Calculated properties

Compound & Case & Theory & Remark & Reverse barrier (from the adsorbed products) [eV] \\
\hline
OH-terminated α-cristobalite SiO$_2$(101), 4.9 single SiOH/nm² & reaction OH* + CF3COOH → O2CCF3* + H2O (surface group's replacement), cell cross-section 1.63 nm² parallel to the surface & ωB97M-V//r2SCAN+rVV10 & not checked against measurements; a higher saddle may lie on the way; the saddle covers only a later part of the step; the saddle covers only part of the step & 0.63 \\